Calculated properties

DFT (LDA) predicts that Ba$_{2}$ZrSnO$_{6}$ (P4/mmm) has a formation energy from the elements of -3.2 eV atom⁻¹.
DFT-PBEsol gives C15 ZrW$_{2}$ a density of states within about 0.4 eV of the Fermi energy of 0.490 states/eV per atom.
PBE+D3(BJ) predicts that a sheet of SbNbTe4 (Pmn21) (2 layers) has a cleaving energy of 0.5 J m⁻².
DFT (r2SCAN) predicts that $\mathrm{Cl_{S}}$ in β-NiS (x_Cl = 16.7%) has an a of 9.624 Å, a c lattice constant of 3.181 Å, an average distance from the impurity site to the 5 nearest atoms of 2.590 Å and a volumetric strain based on volume per atom of 4.221 %.
DFT-PBEsol gives RuIr$_{3}$Ni$_{2}$Si$_{3}$ (P3m1) a density of states within about 0.4 eV of the Fermi energy of 0.686 states/eV per atom.
vdW-DF-C09 predicts that a (001)-oriented film of Ni$_{2}$Cu$_{3}$ (~12 Å thick ({110} of the parent cubic lattice), outermost Cu replaced by Au) has a calculated energy band gap of 0.0 eV.
DFT-PBE gives the (11-20) surface of MoSiC2 (R3m) (7.8 Å film) a mean nearest-neighbor separation of 1.892 Å, a film thickness measured between the outermost atomic centers of 6.477 Å and a minimum interatomic distance of 1.808 Å.
DFT-PBE predicts that $\mathrm{As_{Ge}}$ in diamond-cubic Ge (Fd$\bar{3}$m) (x_As = 3.12%) has an a of 5.789 Å, an average distance from the impurity site to the 4 nearest atoms of 2.553 Å and a volumetric strain based on volume per atom of 1.120 %.
DFT-PBEsol gives TiAl (P-6m2) an a of 2.846 Å, a c lattice constant of 4.617 Å, a crystal density of 3.838 g/cm³, a mean nearest-neighbor separation of 2.833 Å and a minimum interatomic distance of 2.833 Å. When TiAl (P4/mmm) is measured, the density is 3.8 g/cm³ (given as specific gravity).
PET-OMat-S+D3(BJ) (machine-learned potential) gives Hf$_{2}$GeN$_{4}$ (Imma) a formation energy from the elements of -1.1 eV atom⁻¹.
RPBE gives the (11$\bar{2}$0) ordered Sn$_{0.5}$Ge$_{0.25}$Si$_{0.25}$ surface (R3m) (8.6-Å-thick slab passivated with hydrogen) a calculated energy band gap of 1.0 eV.
DFT-PBE predicts that the (010) ordered Sc$_{0.5}$In$_{0.5}$N surface (Pmmn) (4.6 Å thick film) has a calculated energy band gap of 1.2 eV.